DFT results

compound & space group & system & expt. & functional & remark & result \\
\hline
C2H5NO2 & P1 & at a pressure of 4 GPa & - & LDA & doubtful: it includes the strain energy of another functional's geometry & enthalpy relative to the P31 phase -0.610 meV atom⁻¹ \\
PdAuAg2Sn6 & P2 & - & - & mBEEF & doubtful: it includes the strain energy of another functional's geometry & formation energy per atom -0.10 eV atom⁻¹ \\
Cu5Ge & C2/m & -3.6% isotropic strain within the (100) plane & - & r2SCAN & - & unit-cell parameter a 8.330 Å; cell length b 3.559 Å; lattice parameter c 4.934 Å; crystal density 9.273 g/cm³; mean nearest-neighbour distance 2.444 Å; d_min(Cu–first shell) 2.432 Å \\
SnTeSe4 & C2/m & - & - & r2SCAN+D3(BJ) & - & bulk elastic modulus 31 GPa \\
CrB-type vanadium monoboride & - & uniaxial strain ε = -3% along [010] & unstrained VB (Cmcm): band gap = 0 eV (metallic, no gap) & PBEsol & - & calculated E_gap 0.00 eV \\
Al2Ag2S3Te & C2 & uniaxial strain ε = +1.6% along [001] & - & MS-PBEl & - & average volume per atom 23.8 Å³/atom \\
Mn3Se4 & Fd-3m & - & - & PBEsol+DMFT & - & max. long-lived d moment (PM state) 4.257 μ_B; largest instantaneous d-electron local moment 4.331 μ_B \\
WTi2Ge2 & P4/mbm & - & - & HSE06 & - & calculated E_gap 0.00 eV \\
Pb3SnCs4Br12 & I4/m & - & - & HSE06 & - & calculated minimum direct energy gap 2.126 eV \\
RhKCl6 & R-3 & - & - & PBEsol+DMFT & - & max. long-lived d moment (PM state) 0.327 μ_B; largest instantaneous d-electron local moment 1.390 μ_B; effective mass enhancement 1.127 \\
BaAsTe2F & C2/m & - & - & r2SCAN+D3(BJ) & doubtful: the gap is so narrow that the bands may be inverted & directionally averaged hole effective mass (harmonic mean) 1.087 mₑ \\
GaRh5P & P4/mmm & - & - & PBEsol & - & single-crystal elastic constant C33 345.4 GPa; single-crystal elastic constant C44 99.53 GPa; polycrystalline Poisson's ratio ν (Hill average) 0.333; longitudinal acoustic velocity (polycrystalline average) 5.895 km/s; aggregate shear-wave velocity V_S 2.953 km/s; Debye temperature Θ_D from the average sound velocity 411.7 K \\
I2Br & C2 & +1% uniaxial deformation along [100], cell otherwise fixed & - & DD-r2SCANH & doubtful: differences from other cells or methods may come from unequal k-meshes, smearings or other settings & calculated E_gap 2.18 eV \\
NbCoNi & Cmcm & - & - & r2SCAN & - & formation energy per atom -0.13 eV atom⁻¹ \\
Pd3Ni3Ta2Mg4 & P4/mmm & - & - & HSE06 & - & bulk elastic modulus 120 GPa \\
Cd3HgSSe3 & Pm & - & - & PET-OMAD-S (machine-learned potential) & - & formation energy per atom -0.48 eV atom⁻¹ \\
Li4BaGeSi2 & P4/mmm & - & - & SevenNet-0 (machine-learned potential) & doubtful: it relaxed to a cell whose proportions differ from the given one's by over 8%; without LO-TO splitting & top zone-centre optical mode 415 cm⁻¹ \\
In3AsS3 & Cm & - & - & PBEsol & - & formation energy per atom -0.43 eV atom⁻¹ \\
Ni3Co3W2 & R32 & - & - & PBEsol & - & average volume per atom 11.5 Å³/atom \\
AgLiGeN2 & P-4m2 & - & - & LDA & - & single-crystal elastic constant C33 172.8 GPa; single-crystal elastic constant C44 38.37 GPa; polycrystalline Poisson's ratio ν (Hill average) 0.297; longitudinal acoustic velocity (polycrystalline average) 5.651 km/s; aggregate shear-wave velocity V_S 3.034 km/s; Debye temperature Θ_D from the average sound velocity 444.4 K \\
GeAs2S2Te2 & Pmm2 & at a pressure of 0.5 GPa & - & PBEsol & - & average volume per atom 24.0 Å³/atom \\
orthorhombic molybdic oxide & - & (010) biaxial strain, ε_∥ = +2.4%, ε_⊥ = 0 & unstrained MoO3 (Pnma): band gap = 2.9 eV (direct) & HSE06 & - & calculated E_gap 3.61 eV \\
Sc6InBAl4N12 & Cm & - & - & r2SCAN & doubtful & electron band mass 1.44 mₑ \\
platinum sesquisulfide & R-3m & at a pressure of 4.5 GPa & - & vdW-DF2 & - & calculated E_gap 0.00 eV \\